Calculated properties

* Co$_3$PdNi [Cmcm]: DFT (r2SCAN) lattice parameter a 2.546 angstrom, lattice constant b 22.66 angstrom, lattice parameter c 4.043 angstrom, crystal density 9.735 g/cm³, mean distance to the closest neighbouring atom 2.464 angstrom, shortest interatomic distance 2.437 angstrom
* TiNbV (1 1 0) [P4/nmm], slab thickness = 4.5 Å: SCAN+rVV10 electronic density of states near the Fermi level (within about 0.2 eV) 1.562 states/eV per atom
* ZrIBr2 [Amm2], S substituting for Br (site 1 of 3), 1 in 16: r2SCAN+D3(BJ) substitution energy E$_{sub}$ 0.01 eV
* Cd$_5$HgS$_3$Te$_2$Se [Cm]: PET-OMAD-S (machine-learned potential) E$_f$ -0.46 eV per atom
* L21 MnCo$_2$Ge, Ni-for-Ge substitution (Ni$_{\mathrm{Ge}}$), substitution level 1/8: DFT-PBEsol electronic density of states near the Fermi level (within about 0.4 eV) 0.617 states/eV per atom, spin polarization around the Fermi energy 36.77 %, cell spin magnetic moment 37.57 μ_B, maximum site-projected spin moment 2.881 μ_B
* MoAl$_5$ [P6$_3$22], Au-for-Mo substitution (Au$_{\mathrm{Mo}}$), substitution level 1/8: r2SCAN+SOC (remark: doubtful: it includes the strain energy of another functional's geometry) substitution energy E$_{sub}$ 1.74 eV
* RhCo (1 1 0) [P4/mmm], slab thickness = 9.2 Å: DFT (LDA) electronic density of states near the Fermi level (within about 0.2 eV) 1.997 states/eV per atom, spin polarization around the Fermi energy -25.46 %, maximum site-projected spin moment 1.734 μ_B
* Zr$_2$NiAsP [P6$_3$/mmc], neutral Ni antisite on the As site (Ni$_{\mathrm{As}}$), 30-atom host supercell: DFT-PBEsol electronic density of states near the Fermi level (within about 0.4 eV) 0.423 states/eV per atom
* GaSiTe4 [I-4], Ge substituting for Ga, 1 in 8: DFT (LDA) (remark: doubtful: it includes the strain energy of another functional's geometry) substitution energy E$_{sub}$ 0.67 eV
* Ag$_4$In$_5$ [C2/m], Pb-for-In substitution (Pb$_{\mathrm{In}}$) (10-fold site), substitution level 1/15: DFT (LDA) (remark: doubtful: it includes the strain energy of another functional's geometry) substitution energy E$_{sub}$ 0.16 eV
* InGa$_3$Al$_2$N$_6$ [C222], Zn-for-Al substitution (Zn$_{\mathrm{Al}}$), substitution level 1/4: DFT (r2SCAN) lattice parameter a 4.563 angstrom, lattice constant b 13.74 angstrom, lattice parameter c 4.518 angstrom, average distance from the dopant site to its 4 nearest neighbors 2.021 angstrom, lattice volume change on a per-atom basis 1.126 %
* BaLaTe$_2$ (10-10) [R-3m], slab thickness = 8.0 Å: DFT (r2SCAN) electronic density of states near the Fermi level (within about 0.2 eV) 0.886 states/eV per atom